Calculated properties

Formula; Space group; System; Functional; Remark; Result
ordered Mg0.75Cd0.25Te; P-43m, No. 215; Al_Cd, chemically ordered alloy, elemental reservoirs (Δμi = 0 for all species); rev-vdW-DF2 with HSE06 band edges; not checked against measurements; "defect formation energy E^f for a mid-gap Fermi level -0.01 eV; stable charge state q at midgap EF 1 e"
ordered InAs0.25P0.75; P-43m, No. 215; Br_P, chemically ordered alloy, elemental reservoirs (Δμi = 0 for all species); HSE; not checked against measurements; "defect formation energy E^f for a mid-gap Fermi level -0.05 eV; stable charge state q at midgap EF 2 e; formation energy (charge +2, Fermi level at VBM) -1.20 eV"
PbZrO3; Pbam; Gd on Pb's site, on the 4h site with 8 O neighbours at a mean 2.73 Å, with the pure elements as reservoirs; HSE; "the guest's 4f shell is frozen; not checked against measurements"; "defect formation energy E^f for a mid-gap Fermi level -5.82 eV; stable charge state q at midgap EF 1 e; formation energy (charge +1, Fermi level at VBM) -7.78 eV; formation energy (charge -1, Fermi level at VBM) -0.48 eV"
sphalerite (ZnS); -; Er_Zn, chemical potentials referenced to the elemental phases; HSE; "the guest's 4f shell is frozen; not checked against measurements"; "defect formation energy E^f for a mid-gap Fermi level -1.64 eV; stable charge state q at midgap EF 1 e; formation energy (charge +1, Fermi level at VBM) -3.33 eV"
zincblende GaSb; F-43m, No. 216; Pb_Ga, chemical potentials referenced to the elemental phases; HSE; "an unsure finite-size correction; not checked against measurements"; "defect formation energy E^f for a mid-gap Fermi level 1.39 eV; stable charge state q at midgap EF 1 e; formation energy (charge +1, Fermi level at VBM) 0.95 eV"
ordered GeSe0.25S0.75; P-1, No. 2; Na_Ge, ordered alloy phase, 2i site with 3 S in the first coordination shell, ⟨d⟩ = 2.44 Å, atoms exchanged with pure-element reservoirs; rev-vdW-DF2 with HSE06 band edges; not checked against measurements; "defect formation energy E^f for a mid-gap Fermi level -1.37 eV; stable charge state q at midgap EF -1 e"
wurtzite CdS; -; Re_Cd, chemical potentials referenced to the elemental phases; r2SCAN+rVV10 with HSE06 band edges; not checked against measurements; "defect formation energy E^f for a mid-gap Fermi level 3.47 eV; stable charge state q at midgap EF 1 e"
hexagonal La2O3; P-3m1, No. 164; Mn_i, chemical potentials referenced to the elemental phases; HSE; "a lower state may be missing; a hybrid suits this metal reservoir poorly; not checked against measurements"; "defect formation energy E^f for a mid-gap Fermi level 1.20 eV; stable charge state q at midgap EF 2 e; formation energy (charge +4, Fermi level at VBM) -7.02 eV; formation energy (charge +3, Fermi level at VBM) -5.93 eV; formation energy (charge +2, Fermi level at VBM) -4.03 eV; formation energy (charge +1, Fermi level at VBM) 0.04 eV"